Simulation summary

r2SCAN run on Y2Pd4GaAl3 (space group P-4m2) finished: unscreened plasma frequency = 5.13 eV, RMS Fermi velocity = 5.66 ×10⁵ m/s, resistivity–mean free path product (ρλ) = 11.0 ×10⁻¹⁶ Ω m², min. plasma freq. = 3.86 eV, highest plasma frequency ωp in any direction = 5.67 eV, product of bulk resistivity and mean free path (ρ0λ) along the optimal axis = 8.97 ×10⁻¹⁶ Ω m²
r2SCAN run on monoclinic La4Ni2Hg3 (space group #10) finished: volume-normalized absorption cross section of a small nanosphere in water (400–700 nm) = 21 μm²/μm³, volume-normalized absorption cross section of a small nanosphere in water (700–1350 nm) = 5.6 μm²/μm³
r2SCAN+rVV10 run on Ca2GaBi4 (space group I4/mmm) finished: absorptive part of the interband relative permittivity at 0.5 eV = 60, absorptive part of the interband relative permittivity at 0.75 eV = 40, absorptive part of the interband relative permittivity at 1 eV = 31, absorptive part of the interband relative permittivity at 1.25 eV = 23, absorptive part of the interband relative permittivity at 1.5 eV = 24, absorptive part of the interband relative permittivity at 2 eV = 15
r2SCAN run on SrCaNi2P2 (space group P-3m1) finished: single-crystal elastic constant C11 = 181 GPa, single-crystal elastic constant C12 = 79.9 GPa, single-crystal elastic constant C13 = 44.1 GPa, single-crystal elastic constant C33 = 130 GPa, single-crystal elastic constant C44 = 42.2 GPa, single-crystal elastic constant C14 = 1.9 GPa
r2SCAN run on hexagonal ScIrSn (space group #189) finished: absorptive part of the interband relative permittivity at 3 eV = 16, absorptive part of the interband relative permittivity at 5 eV = 10
r2SCAN+rVV10 run on triclinic Hg6As2Br2Cl (space group #2) finished: electron occupation of the 5d subshell per mercury atom = 9.9, centre of gravity of the occupied Hg 5d states with respect to the Fermi energy = -6.97 eV, electron occupation of the 4s subshell per arsenic atom = 1.9, centre of gravity of the occupied As 4s states with respect to the Fermi energy = -11.05 eV, electron occupation of the 4p subshell per arsenic atom = 3.7, centre of gravity of the occupied As 4p states with respect to the Fermi energy = -3.40 eV
r2SCAN run on hexagonal BaLa5In3 (space group #189) finished: mean atoms-in-molecules (AIM) charge on Ba = 0.85 e, mean atoms-in-molecules (AIM) charge on La = 0.93 e, mean atoms-in-molecules (AIM) charge on In = -1.84 e
r2SCAN+U+rVV10 run on CsNaV2Br8 (space group R-3) finished: volume per atom = 32.9 Å³ per atom